Relaxed structures from a DFT study of these cases:
- an O vacancy with added NH near the interface of amorphous La2O3 on amorphous SiO2
- an O vacancy near the interface of amorphous La2O3 on amorphous SiO2

They can include metastable forms and reference structures, such as a clean host or a free molecule. Learned potentials proposed many of the starting structures, and made any amorphous part.

A periodic cell (HLa36NO123Si35, charge -2), relaxed in r2SCAN:
196
Lattice="11 0 0 0 11 0 0 0 26.0342" pbc="T T T"
Si 1.391 3.886 0.082
O 5.603 8.143 0.166
O 0.93 8.252 0.241
La 1.263 0.812 0.432
O 7.359 10.794 0.426
O 9.898 0.419 0.819
La 8.75 3.038 0.852
O 0.145 3.226 0.88
O 2.755 3.342 0.857
La 10.375 6.526 0.96
O 2.977 10.368 0.964
La 2.883 7.3 1.366
O 6.191 3.404 1.526
O 5.361 10.829 2.221
O 8.914 4.966 2.329
La 7.115 9.08 2.412
O 9.384 8.277 2.477
O 1.04 6.361 2.586
O 1.166 0.664 2.797
La 6.53 5.456 2.828
O 8.622 2.078 2.926
O 4.163 5.849 2.852
La 2.653 4.198 3.317
O 3.137 8.492 3.306
La 3.224 10.759 3.341
La 9.998 10.954 3.319
La 6.392 1.623 3.457
O 6.393 7.553 4.029
O 7.719 10.493 4.049
O 3.683 2.274 4.219
La 9.437 3.869 4.425
La 10.832 7.391 4.386
O 6.829 4.073 4.497
O 0.818 4.101 4.821
O 10.351 1.623 4.99
La 4.05 7.285 5.012
O 10.211 9.412 5.316
La 1.546 1.805 5.556
O 3.594 5.023 5.562
O 9.305 6.071 5.606
O 2.453 10.678 5.641
O 6.477 1.558 5.726
O 1.648 7.434 6.014
La 7.653 8.319 6.067
La 5.305 3.471 6.266
La 8.649 0.836 6.37
La 1.558 5.219 6.896
O 5.373 8.099 6.85
La 1.148 9.554 7.103
O 7.512 10.183 7.426
O 8.825 2.938 7.545
O 1.633 2.812 7.626
O 10.504 0.181 7.944
La 8.683 5.484 7.996
La 5.121 10.362 8.006
O 6.253 4.729 8.092
O 8.482 7.742 8.225
O 5.004 1.919 8.253
O 10.928 5.218 8.572
O 2.828 9.961 8.562
O 2.949 5.331 8.818
La 10.656 2.616 9.129
La 4.913 6.633 9.076
La 7.08 2.599 9.28
La 9.118 9.802 9.316
La 3.211 2.866 9.394
H 6.718 0.008 9.844
O 5.087 8.865 9.752
O 8.538 4.387 10.148
O 9.032 1.346 10.216
La 1.107 6.02 10.493
O 0.091 8.515 10.57
O 1.141 3.645 10.722
O 2.475 1.185 10.823
La 2.778 9.744 10.88
O 3.084 7.179 11.129
O 6.076 6.471 11.163
O 4.14 3.786 11.525
O 6.577 2.547 11.611
O 8.569 9.802 11.611
La 6.331 8.912 11.665
La 7.942 5.242 12.114
N 4.689 10.358 12.33
La 8.468 1.092 12.353
Si 5.347 3.175 12.446
La 1.988 2.523 12.559
O 10.668 6.179 12.66
La 10.295 8.703 12.731
La 4.228 6.111 12.785
O 0.003 1.47 13.125
O 1.526 9.744 13.123
O 4.588 2.02 13.335
O 8.822 3.345 13.342
O 5.904 4.427 13.301
O 1.943 4.975 13.27
O 8.213 7.497 13.409
Si 4.698 0.373 13.61
Si 0.571 5.575 13.86
O 5.69 7.642 13.928
O 9.512 10.683 14.156
Si 10.61 0.782 14.545
Si 2.073 10.232 14.546
O 3.346 0.241 14.56
O 6.103 0.311 14.551
Si 7.141 7.705 14.605
Si 9.463 3.485 14.798
O 10.745 4.502 14.773
O 0.957 6.838 14.894
O 0.896 0.101 15.31
O 9.96 2.051 15.407
O 3.527 6.351 15.427
O 2.53 8.899 15.39
O 7.364 9.125 15.393
Si 2.23 7.366 15.731
O 8.298 4.093 15.781
O 7.42 6.598 15.781
Si 6.7 10.516 15.829
O 5.661 4.739 16.234
Si 7.252 5.144 16.414
O 7.785 0.422 16.648
Si 4.247 5.411 16.588
O 5.466 10.24 16.861
O 3.121 4.297 16.95
O 2.075 7.312 17.354
O 0.99 2.851 17.723
O 4.483 6.406 17.85
Si 8.275 1.159 17.986
O 7.604 5.183 18.018
O 9.888 1.313 18.125
O 7.577 2.607 18.184
Si 2.39 3.521 18.16
Si 3.332 7.426 18.381
Si 5.192 9.875 18.394
O 3.911 8.911 18.501
O 3.426 2.378 18.635
Si 10.764 2.529 18.738
O 9.79 3.822 18.894
Si 8.167 3.946 18.89
O 6.519 9.147 19.032
O 4.845 0.218 19.238
O 7.829 0.358 19.308
O 1.96 4.526 19.37
Si 3.791 1.301 19.778
O 2.873 6.931 19.824
Si 7.604 9.922 19.96
O 0.381 2.161 20.203
O 9.06 9.229 20.167
O 2.453 0.533 20.27
O 7.681 4.068 20.427
Si 2.525 5.519 20.509
O 4.442 2.154 20.999
Si 1.121 1.007 21.079
O 3.866 4.806 21.051
O 0.315 8.188 21.127
O 0.072 10.79 21.159
Si 10.258 9.406 21.269
O 6.865 10.15 21.369
O 1.504 5.927 21.711
Si 4.424 3.528 21.853
Si 7.482 3.814 22.001
O 2.841 8.139 22.149
Si 1.334 7.49 22.183
O 5.901 3.879 22.357
O 1.647 1.567 22.504
O 8.026 2.353 22.466
O 9.53 9.384 22.696
O 8.184 4.97 22.86
Si 6.316 10.109 22.852
O 4.753 9.72 22.994
O 3.52 3.34 23.179
Si 3.858 8.407 23.36
O 6.385 0.565 23.55
O 4.886 7.22 23.71
O 0.81 7.776 23.678
O 7.163 9.038 23.712
Si 2.477 2.199 23.761
Si 7.579 1.653 23.875
Si 8.746 8.703 23.909
O 8.969 7.128 23.979
Si 8.287 5.689 24.309
O 8.837 0.836 24.502
O 0.921 10.367 24.616
O 1.396 2.998 24.676
O 3.017 8.716 24.716
O 3.387 1.312 24.751
Si 1.316 8.861 24.849
O 7.017 2.705 24.926
O 6.811 5.98 24.955
Si 5.457 6.861 25.221
O 9.213 9.311 25.322
O 9.164 4.962 25.403
La 4.897 3.558 25.771
Si 8.824 10.827 25.825
O 4.449 5.82 25.915
O 1.361 5.462 25.967
La 4.872 10.542 25.965

A periodic cell (HLa36NO123Si35), relaxed in r2SCAN:
196
Lattice="11 0 0 0 11 0 0 0 26.0342" pbc="T T T"
Si 1.36 3.888 0.064
La 4.904 10.444 0.051
O 5.721 8.092 0.258
O 0.936 8.198 0.333
La 1.339 0.856 0.47
O 7.408 10.835 0.566
O 9.972 0.432 0.801
La 8.714 2.986 0.756
O 2.731 3.341 0.821
O 0.116 3.289 0.912
La 10.322 6.443 0.893
O 3.02 10.435 1.085
La 2.803 7.037 1.378
O 6.092 3.271 1.522
O 8.779 4.981 2.168
O 5.389 10.557 2.425
La 7.252 8.983 2.459
O 0.898 6.099 2.582
O 9.528 8.306 2.572
O 8.602 2.037 2.835
La 6.46 5.325 2.772
O 1.294 0.897 2.933
O 4.1 5.735 2.915
La 10.05 0.033 3.278
La 2.725 3.827 3.305
La 6.351 1.541 3.404
O 2.693 8.293 3.392
La 3.157 10.609 3.477
O 6.398 7.49 4.015
O 4.039 2.179 4.082
La 9.64 3.902 4.193
La 0.205 7.579 4.218
O 7.908 10.274 4.35
O 6.957 4.046 4.527
O 1.002 3.643 4.848
O 10.122 1.65 5.027
La 4.008 7.147 4.96
O 0.282 9.847 4.96
O 3.575 4.916 5.591
O 10.037 5.771 5.626
O 6.317 1.422 5.739
La 1.256 1.492 5.754
O 3.009 10.643 5.97
O 1.809 7.357 6.108
La 7.407 8.529 6.069
La 5.332 3.468 6.174
La 8.453 0.978 6.442
La 1.424 5.107 6.742
O 5.258 8.172 6.82
La 1.3 9.436 7.085
O 8.751 3.066 7.57
O 1.545 2.753 7.704
O 7.379 10.292 7.662
La 4.829 10.534 7.716
O 10.579 0.226 7.789
La 8.811 5.577 7.778
O 8.875 7.907 7.788
O 6.274 4.922 8.025
O 5.014 2.02 8.295
O 10.921 5.155 8.608
O 2.742 10.071 8.696
O 2.886 5.364 8.83
La 4.862 6.737 9.022
La 10.574 2.692 9.134
La 9.287 9.799 9.166
La 7.026 2.939 9.268
La 3.2 3.039 9.351
O 5.119 8.993 9.702
O 8.83 1.361 10.074
O 8.547 4.567 10.107
La 1.113 6.022 10.453
O 0.162 8.482 10.501
O 1.195 3.519 10.732
La 2.836 9.586 10.886
O 2.924 1.218 11.018
O 6.072 6.523 11.119
O 3.127 7.207 11.084
H 3.786 0.853 11.379
O 8.521 9.821 11.408
O 6.532 2.559 11.588
O 4.132 3.862 11.577
La 6.341 8.891 11.653
La 7.987 5.336 12.119
N 4.828 10.59 12.209
La 8.421 1.125 12.267
Si 5.36 3.235 12.467
O 10.632 6.237 12.645
La 2.009 2.677 12.691
La 10.273 8.742 12.651
La 4.254 6.136 12.797
O 0.067 1.472 13.007
O 1.548 9.681 13.061
O 8.84 3.357 13.243
O 1.919 5.073 13.198
O 5.961 4.496 13.276
O 4.608 2.117 13.414
O 8.186 7.598 13.352
Si 4.753 0.451 13.61
Si 0.544 5.636 13.842
O 5.681 7.718 13.887
O 9.519 10.701 13.991
Si 10.624 0.786 14.421
O 3.35 0.224 14.456
Si 2.08 10.209 14.483
O 6.109 0.333 14.58
Si 7.133 7.75 14.585
Si 9.455 3.483 14.719
O 10.761 4.48 14.686
O 0.937 6.851 14.906
O 0.889 0.092 15.2
O 9.959 2.035 15.285
O 3.515 6.352 15.416
O 2.535 8.899 15.351
O 7.364 9.144 15.398
O 8.289 4.091 15.691
O 7.422 6.581 15.685
Si 2.226 7.375 15.738
Si 6.695 10.528 15.865
O 5.648 4.758 16.198
Si 7.248 5.137 16.36
Si 4.236 5.416 16.596
O 7.799 0.407 16.674
O 3.11 4.303 16.949
O 5.452 10.243 16.87
O 2.077 7.338 17.353
O 0.968 2.89 17.725
O 4.471 6.412 17.852
Si 8.278 1.155 18.015
O 7.613 5.172 17.956
O 9.889 1.334 18.108
O 7.564 2.601 18.167
Si 2.377 3.538 18.173
Si 3.326 7.436 18.4
Si 5.188 9.886 18.414
O 3.911 8.917 18.515
O 3.403 2.382 18.633
Si 10.753 2.547 18.749
O 9.762 3.827 18.916
Si 8.14 3.946 18.875
O 6.524 9.168 19.038
O 4.84 0.236 19.243
O 7.854 0.361 19.35
O 1.961 4.546 19.383
Si 3.769 1.307 19.779
O 2.859 6.948 19.842
Si 7.597 9.924 19.998
O 0.378 2.169 20.206
O 9.04 9.214 20.236
O 2.437 0.529 20.267
O 7.607 4.066 20.398
Si 2.51 5.537 20.534
O 4.406 2.164 21.005
Si 1.107 1.003 21.077
O 3.851 4.824 21.082
O 0.323 8.204 21.207
O 0.046 10.8 21.167
Si 10.252 9.41 21.32
O 6.817 10.132 21.394
O 1.491 5.931 21.741
Si 4.395 3.531 21.865
Si 7.45 3.816 21.979
O 2.858 8.096 22.247
Si 1.334 7.484 22.254
O 5.876 3.858 22.383
O 1.635 1.54 22.514
O 8.016 2.36 22.458
O 8.153 5.001 22.803
O 9.544 9.409 22.762
Si 6.3 10.091 22.889
O 4.747 9.691 23.101
O 3.49 3.332 23.196
Si 3.869 8.366 23.459
O 6.379 0.554 23.575
O 7.165 9.03 23.747
Si 2.451 2.179 23.767
O 4.908 7.189 23.816
O 0.819 7.768 23.758
Si 7.569 1.649 23.86
Si 8.747 8.702 23.949
O 8.985 7.125 24.021
Si 8.313 5.662 24.27
O 8.809 0.843 24.544
O 1.35 2.966 24.685
O 0.964 10.342 24.737
O 3.37 1.316 24.78
O 3.04 8.663 24.835
O 7.008 2.713 24.904
Si 1.333 8.826 24.947
O 6.866 5.931 24.995
O 9.229 4.882 25.296
Si 5.529 6.822 25.301
O 9.181 9.305 25.383
La 4.875 3.496 25.684
O 1.373 5.465 25.916
Si 8.841 10.836 25.868
O 4.543 5.773 26.025

A periodic cell (HLa36NO123Si35, charge +3, net moment 1 μB), relaxed in r2SCAN:
196
Lattice="11 0 0 0 11 0 0 0 26.0342" pbc="T T T"
Si 1.464 3.82 0.09
O 4.736 5.74 0.194
O 5.837 8.086 0.287
La 1.372 0.771 0.421
O 0.935 8.069 0.388
O 7.438 10.884 0.615
La 8.726 2.943 0.653
O 10 0.463 0.775
La 10.467 6.179 0.752
O 2.78 3.225 0.891
O 0.133 3.438 0.935
O 3.034 10.353 1.077
La 2.881 7.001 1.384
O 6.114 3.213 1.501
O 8.759 5.02 2.097
La 7.258 8.961 2.369
O 5.404 10.516 2.385
O 0.945 5.95 2.632
O 8.665 2.051 2.749
La 6.437 5.251 2.731
O 1.319 0.871 2.906
O 9.55 8.584 2.853
O 4.086 5.663 2.994
La 10.044 0.058 3.233
La 6.426 1.488 3.247
La 2.675 3.785 3.341
O 2.67 8.252 3.4
La 3.165 10.588 3.428
O 6.395 7.49 3.978
La 9.695 3.917 4.079
La 0.251 7.549 4.139
O 4.153 2.142 4.207
O 7.847 10.468 4.349
O 6.985 3.842 4.504
O 0.995 3.554 4.876
O 9.986 1.661 5.025
La 3.996 7.15 4.971
O 0.442 9.931 5.042
O 5.76 1.148 5.602
O 3.559 4.893 5.627
O 10.072 5.751 5.586
La 1.045 1.399 5.938
La 7.392 8.67 5.934
O 2.608 10.474 5.863
La 5.306 3.525 6.147
O 1.786 7.335 6.132
La 8.259 1.192 6.347
La 1.388 5.065 6.73
O 5.23 8.302 6.793
La 1.045 9.201 7.25
O 8.628 3.185 7.542
O 9.017 8.116 7.564
O 7.287 10.45 7.575
O 10.378 0.396 7.661
La 8.825 5.713 7.694
La 4.777 10.543 7.715
O 1.434 2.777 7.806
O 6.248 5.079 7.96
O 5.017 2.114 8.241
O 10.895 5.271 8.589
O 2.587 10.147 8.573
O 2.888 5.357 8.836
La 4.816 6.776 8.98
La 9.113 10.024 9.056
La 10.438 2.832 9.213
La 6.956 3.121 9.281
La 3.142 3.044 9.353
O 5.024 9.18 9.719
O 8.676 1.413 10.053
O 8.598 4.632 10.081
O 0.373 8.604 10.37
La 1.138 6.032 10.458
O 1.183 3.534 10.728
La 2.591 9.584 10.757
O 6.095 6.574 10.996
O 3.137 7.277 11.027
O 3.051 1.153 11.084
H 3.984 0.989 11.297
O 8.497 9.779 11.313
O 6.465 2.726 11.584
O 4.052 3.945 11.605
La 6.362 8.835 11.583
La 8.008 5.359 12.127
La 8.22 1.103 12.265
N 5.644 0.052 12.377
Si 5.316 3.397 12.483
O 10.604 6.323 12.616
La 10.239 8.792 12.588
La 1.984 2.753 12.724
La 4.175 6.236 12.825
O 0.094 1.523 12.897
O 1.54 9.645 12.986
O 1.886 5.169 13.122
O 8.793 3.339 13.178
O 5.919 4.671 13.259
O 8.133 7.637 13.292
O 4.603 2.299 13.509
Si 4.922 0.704 13.784
Si 0.516 5.704 13.816
O 5.637 7.851 13.79
O 9.575 10.717 13.886
O 3.458 0.125 14.19
Si 10.657 0.834 14.309
Si 2.115 10.207 14.381
Si 7.084 7.814 14.538
O 10.749 4.482 14.57
Si 9.429 3.494 14.651
O 6.089 0.561 14.899
O 0.922 6.877 14.908
O 0.987 0.195 15.049
O 9.954 2.044 15.195
O 2.538 8.922 15.286
O 7.329 9.235 15.284
O 3.497 6.372 15.414
O 8.271 4.16 15.588
O 7.332 6.634 15.63
Si 2.216 7.41 15.742
Si 6.697 10.525 16.006
O 5.629 4.776 16.179
Si 7.226 5.172 16.319
Si 4.211 5.413 16.6
O 7.843 0.278 16.847
O 3.092 4.284 16.919
O 5.433 10.121 16.92
O 2.077 7.413 17.349
O 0.984 2.841 17.728
O 7.636 5.159 17.898
O 4.427 6.395 17.865
Si 8.309 1.122 18.138
O 9.916 1.304 18.169
O 7.594 2.575 18.165
Si 2.392 3.501 18.16
Si 3.301 7.43 18.437
Si 5.204 9.841 18.491
O 3.443 2.364 18.61
O 3.93 8.882 18.637
Si 10.775 2.538 18.775
Si 8.159 3.943 18.844
O 9.781 3.822 18.902
O 6.584 9.167 19.054
O 4.873 0.224 19.267
O 1.97 4.5 19.372
O 7.885 0.383 19.507
Si 3.791 1.298 19.775
O 2.785 6.916 19.852
Si 7.627 9.901 20.06
O 0.396 2.175 20.24
O 2.452 0.527 20.26
O 9.067 9.191 20.3
O 7.606 4.069 20.363
Si 2.477 5.492 20.536
O 4.41 2.16 21.01
Si 1.126 0.99 21.08
O 3.827 4.814 21.109
O 0.07 10.787 21.198
O 0.363 8.191 21.275
Si 10.289 9.394 21.368
O 6.786 10.015 21.433
O 1.456 5.862 21.752
Si 4.404 3.526 21.864
Si 7.449 3.818 21.94
Si 1.346 7.404 22.291
O 2.893 7.971 22.325
O 7.996 2.356 22.442
O 5.883 3.871 22.378
O 1.663 1.503 22.532
O 8.161 5.016 22.754
O 9.588 9.391 22.824
Si 6.312 9.995 22.933
O 3.532 3.295 23.229
O 4.771 9.579 23.238
Si 3.893 8.234 23.54
O 6.396 0.477 23.588
Si 7.556 1.615 23.822
Si 2.497 2.125 23.764
O 0.837 7.645 23.814
O 7.2 8.948 23.789
O 4.933 7.061 23.922
Si 8.79 8.668 23.994
O 9.063 7.092 24.105
Si 8.37 5.623 24.227
O 8.809 0.849 24.545
O 1.407 2.884 24.738
O 3.409 1.246 24.781
O 0.989 10.215 24.788
O 6.979 2.667 24.882
O 3.056 8.524 24.922
O 6.962 5.874 25.034
Si 1.348 8.696 24.994
O 9.311 4.767 25.182
Si 5.646 6.776 25.376
O 9.172 9.299 25.439
La 4.896 3.482 25.628
O 1.592 5.394 25.904
Si 8.853 10.846 25.866
La 4.904 10.418 26.016

A periodic cell (HLa36NO123Si35, charge +4), relaxed in r2SCAN:
196
Lattice="11 0 0 0 11 0 0 0 26.0342" pbc="T T T"
O 4.737 5.844 0.318
O 0.9 8.11 0.325
O 5.807 8.2 0.267
La 1.37 0.781 0.376
O 7.425 10.946 0.557
La 8.723 2.968 0.734
O 2.827 3.228 0.723
La 10.508 6.163 0.69
O 9.983 0.509 0.806
O 0.208 3.493 0.908
O 3.049 10.343 1.061
La 2.859 7.242 1.377
O 6.112 3.297 1.479
O 8.807 5.008 2.153
La 7.23 9.124 2.352
O 5.405 10.717 2.432
O 1.015 6.141 2.503
La 6.372 5.393 2.625
O 1.375 0.97 2.9
O 8.61 2.099 2.903
O 9.501 8.713 2.871
La 2.425 4.026 3.051
O 4.024 5.724 3.159
La 10.138 0.149 3.285
La 6.418 1.676 3.342
O 2.694 8.415 3.393
La 3.204 10.652 3.398
O 6.397 7.56 3.861
La 0.192 7.611 4.175
La 9.469 4.084 4.279
O 6.854 4.014 4.419
O 7.94 10.41 4.378
O 3.624 2.621 4.519
O 0.961 4.114 4.897
O 10.305 1.846 5.014
La 4.132 7.328 4.961
O 0.228 9.86 5.072
O 9.458 6.214 5.508
La 1.534 1.827 5.595
O 6.286 1.323 5.722
La 7.738 8.389 5.881
O 3.082 10.755 5.99
La 5.29 3.568 6.113
O 1.726 7.494 6.084
La 8.642 0.993 6.36
O 3.979 5.524 6.432
O 5.58 8.248 6.691
La 1.618 5.286 6.908
La 1.373 9.591 6.992
La 5.156 10.733 7.318
O 8.805 3.086 7.504
O 7.524 10.405 7.61
O 1.712 2.871 7.672
O 10.696 0.27 7.869
La 8.808 5.645 7.897
O 8.787 7.935 7.979
O 6.332 4.894 8.091
O 5.066 2.025 8.204
O 10.986 5.222 8.61
La 4.864 6.674 8.63
O 3.401 9.094 8.64
La 10.662 2.665 9.046
O 2.918 5.401 9.07
La 7.11 2.883 9.227
La 9.303 9.872 9.224
La 3.302 3.05 9.381
O 4.607 9.258 9.454
O 8.928 1.356 10.071
O 8.579 4.527 10.128
La 1.134 5.908 10.587
O 0.242 8.736 10.577
O 1.223 3.461 10.704
O 2.867 1.094 10.889
O 6.076 6.704 10.955
La 2.503 9.499 11.005
H 3.734 0.757 11.228
O 2.989 7.295 11.379
O 8.368 9.802 11.43
O 6.467 2.411 11.526
O 4.083 3.795 11.616
La 6.258 8.787 11.705
La 8.035 5.331 12.133
La 8.487 1.157 12.274
N 4.668 10.484 12.286
Si 5.366 3.175 12.428
La 1.994 2.618 12.692
O 10.558 6.239 12.676
La 10.162 8.749 12.756
La 4.171 6.071 12.883
O 0.073 1.443 13.054
O 6.005 4.471 13.144
O 1.44 9.663 13.146
O 8.849 3.362 13.226
O 1.821 5.019 13.168
O 8.072 7.605 13.295
O 4.62 2.08 13.419
Si 4.723 0.445 13.684
Si 0.482 5.625 13.875
O 5.619 7.704 13.856
O 9.507 10.689 14.005
O 3.277 0.21 14.412
Si 10.604 0.777 14.479
O 6.096 0.256 14.557
Si 7.067 7.716 14.59
Si 2.012 10.179 14.562
Si 9.407 3.474 14.74
O 10.695 4.492 14.73
O 0.912 6.856 14.889
O 0.852 0.083 15.278
O 9.903 2.022 15.288
O 3.464 6.319 15.406
O 2.519 8.88 15.388
O 7.341 9.102 15.38
O 7.377 6.519 15.628
O 8.197 4.037 15.659
Si 2.189 7.35 15.767
Si 6.671 10.475 15.893
O 5.582 4.731 16.137
Si 7.178 5.089 16.351
Si 4.176 5.367 16.599
O 7.754 0.364 16.692
O 5.398 10.18 16.839
O 3.052 4.251 16.915
O 2.041 7.293 17.371
O 0.926 2.846 17.71
O 4.427 6.357 17.848
O 7.55 5.122 17.932
Si 8.239 1.109 18.049
O 9.848 1.298 18.093
O 7.511 2.549 18.195
Si 2.338 3.485 18.159
Si 3.297 7.389 18.42
Si 5.164 9.835 18.404
O 3.889 8.867 18.514
O 3.384 2.345 18.611
Si 10.711 2.51 18.739
O 9.714 3.788 18.906
Si 8.094 3.91 18.87
O 6.519 9.122 18.987
O 4.83 0.196 19.213
O 7.847 0.296 19.381
O 1.94 4.501 19.366
Si 3.751 1.26 19.748
O 2.839 6.901 19.863
Si 7.579 9.842 19.99
O 2.415 0.477 20.223
O 0.346 2.124 20.19
O 9.015 9.133 20.27
O 7.557 4.071 20.391
Si 2.489 5.474 20.526
Si 1.081 0.943 21.027
O 4.388 2.103 20.994
O 3.829 4.762 21.082
O 0.352 8.161 21.212
O 0.017 10.747 21.152
Si 10.252 9.344 21.319
O 6.754 10 21.377
O 1.482 5.861 21.749
Si 4.384 3.47 21.843
Si 7.417 3.831 21.967
Si 1.347 7.413 22.244
O 2.888 8.003 22.3
O 5.848 3.815 22.414
O 1.629 1.462 22.474
O 8.018 2.394 22.468
O 8.077 5.06 22.785
O 9.59 9.322 22.795
Si 6.33 9.985 22.893
O 3.5 3.255 23.205
O 4.788 9.591 23.237
Si 3.873 8.267 23.526
O 6.451 0.462 23.564
Si 2.461 2.078 23.704
O 7.202 8.918 23.743
Si 7.585 1.624 23.83
O 0.815 7.678 23.759
O 4.871 7.069 23.965
Si 8.788 8.661 23.996
O 9.046 7.085 24.208
Si 8.311 5.63 24.268
O 8.862 0.886 24.533
O 3.359 1.183 24.723
O 1.354 2.844 24.661
O 0.929 10.258 24.753
O 6.977 2.638 24.916
O 3.013 8.594 24.884
Si 1.308 8.739 24.927
O 6.897 5.893 25.08
O 9.23 4.734 25.209
Si 5.609 6.853 25.416
O 9.164 9.342 25.421
La 4.942 3.605 25.55
O 1.622 5.411 25.798
La 4.909 10.541 25.947
Si 8.864 10.889 25.852
Si 1.488 3.834 25.991

A periodic cell (HLa36NO123Si35, charge +4), relaxed in r2SCAN:
196
Lattice="11 0 0 0 11 0 0 0 26.0342" pbc="T T T"
Si 1.403 3.871 0.081
O 4.682 5.768 0.166
O 5.792 8.111 0.298
La 1.35 0.842 0.42
O 0.933 8.165 0.383
O 7.423 10.88 0.628
La 8.749 2.97 0.669
O 9.991 0.448 0.806
O 2.771 3.348 0.85
La 10.351 6.373 0.773
O 0.144 3.325 0.948
O 3.033 10.471 1.102
La 2.832 7.016 1.361
O 6.083 3.239 1.505
O 8.763 5.021 2.119
La 7.215 8.968 2.376
O 5.392 10.536 2.427
O 0.902 6.028 2.594
La 6.413 5.305 2.668
O 9.536 8.448 2.674
O 8.639 2.064 2.804
O 1.313 0.927 3.042
O 4.06 5.694 2.985
La 10.029 10.995 3.229
La 6.384 1.553 3.266
La 2.686 3.796 3.299
O 2.678 8.276 3.388
La 3.197 10.599 3.465
O 6.362 7.498 3.989
O 4.081 2.159 4.122
La 9.615 3.937 4.108
La 0.214 7.553 4.152
O 7.893 10.345 4.341
O 6.946 3.99 4.466
O 0.963 3.613 4.859
O 0.326 9.865 4.925
O 10.028 1.653 5.005
La 3.99 7.147 4.954
O 3.54 4.879 5.608
O 10.039 5.765 5.622
O 6.161 1.317 5.682
La 1.166 1.447 5.789
O 2.919 10.595 5.931
La 7.372 8.557 5.99
La 5.344 3.524 6.136
O 1.778 7.337 6.095
La 8.357 1.035 6.37
La 1.38 5.08 6.742
O 5.228 8.209 6.832
La 1.204 9.361 7.075
O 8.659 3.088 7.534
O 10.464 0.245 7.646
O 7.34 10.355 7.619
O 1.457 2.741 7.736
La 8.774 5.606 7.75
O 8.848 7.953 7.712
La 4.775 10.556 7.682
O 6.25 4.989 7.988
O 4.997 2.051 8.234
O 10.894 5.183 8.617
O 2.626 10.182 8.609
O 2.891 5.342 8.813
La 4.824 6.763 8.994
La 9.21 9.855 9.112
La 10.484 2.742 9.192
La 6.987 2.939 9.255
La 3.152 3.004 9.338
O 4.992 9.12 9.727
O 8.731 1.335 10.042
O 8.595 4.529 10.062
O 0.331 8.572 10.418
La 1.141 5.984 10.483
O 1.206 3.484 10.709
La 2.566 9.544 10.759
O 6.136 6.596 11.016
O 3.141 7.223 11.042
O 3.049 1.119 11.08
H 3.98 0.917 11.289
O 8.504 9.726 11.342
O 6.489 2.669 11.566
O 4.068 3.905 11.585
La 6.342 8.847 11.611
La 8.037 5.332 12.132
N 5.695 0.08 12.268
La 8.279 1.065 12.274
Si 5.334 3.354 12.456
O 10.602 6.264 12.606
La 1.997 2.693 12.716
La 10.241 8.74 12.652
O 0.057 1.521 12.864
La 4.178 6.197 12.859
O 1.544 9.619 12.982
O 1.881 5.116 13.121
O 8.785 3.328 13.196
O 5.943 4.637 13.215
O 8.127 7.596 13.305
O 4.636 2.252 13.488
Si 4.985 0.655 13.72
Si 0.516 5.664 13.819
O 5.632 7.838 13.802
O 9.626 10.683 13.917
O 3.541 0.027 14.116
Si 10.688 0.833 14.301
Si 2.154 10.192 14.358
O 10.734 4.475 14.599
Si 7.083 7.786 14.554
Si 9.422 3.477 14.673
O 6.155 0.511 14.833
O 0.924 6.871 14.873
O 1.077 0.26 14.989
O 9.973 2.027 15.191
O 2.523 8.918 15.295
O 7.346 9.199 15.307
O 3.488 6.365 15.403
O 8.26 4.125 15.614
O 7.326 6.599 15.632
Si 2.206 7.4 15.737
Si 6.728 10.514 16
O 5.611 4.762 16.166
Si 7.21 5.144 16.333
Si 4.203 5.415 16.603
O 7.867 0.289 16.825
O 3.075 4.302 16.93
O 5.451 10.16 16.914
O 2.064 7.392 17.342
O 0.963 2.881 17.74
O 7.601 5.153 17.914
O 4.431 6.414 17.85
Si 8.309 1.132 18.129
O 9.914 1.325 18.17
O 7.58 2.578 18.171
Si 2.376 3.525 18.176
Si 3.298 7.444 18.422
Si 5.19 9.864 18.48
O 3.422 2.378 18.615
O 3.909 8.907 18.587
Si 10.76 2.562 18.787
O 9.756 3.838 18.923
Si 8.135 3.943 18.862
O 6.552 9.177 19.071
O 4.853 0.24 19.264
O 1.973 4.523 19.395
O 7.876 0.386 19.488
Si 3.774 1.315 19.779
O 2.802 6.943 19.849
Si 7.607 9.915 20.06
O 0.384 2.199 20.248
O 2.439 0.544 20.274
O 9.043 9.199 20.307
O 7.581 4.07 20.383
Si 2.494 5.524 20.544
O 4.4 2.18 21.01
Si 1.109 1.01 21.084
O 3.848 4.847 21.111
O 0.049 10.809 21.199
O 0.349 8.213 21.265
Si 10.271 9.413 21.361
O 6.782 10.072 21.442
O 1.482 5.905 21.768
Si 4.399 3.546 21.863
Si 7.441 3.821 21.961
Si 1.345 7.45 22.283
O 2.882 8.043 22.316
O 5.876 3.863 22.413
O 1.641 1.524 22.539
O 8.003 2.363 22.461
O 8.152 5.013 22.787
O 9.583 9.405 22.826
Si 6.312 10.036 22.94
O 3.511 3.33 23.222
O 4.767 9.637 23.249
Si 3.883 8.294 23.53
O 6.4 0.505 23.63
Si 7.569 1.638 23.848
Si 2.468 2.172 23.758
O 0.836 7.714 23.808
O 7.188 8.972 23.789
O 4.909 7.11 23.914
Si 8.777 8.685 23.989
O 9.045 7.108 24.119
Si 8.346 5.641 24.251
O 8.817 0.867 24.577
O 1.377 2.943 24.722
O 3.378 1.302 24.794
O 0.982 10.294 24.786
O 7.008 2.698 24.909
O 3.05 8.599 24.918
O 6.929 5.906 25.048
Si 1.343 8.77 24.979
O 9.282 4.82 25.245
Si 5.607 6.811 25.369
O 9.166 9.305 25.44
La 4.894 3.51 25.587
O 1.425 5.456 25.929
Si 8.842 10.847 25.883
La 4.885 10.463 26.003
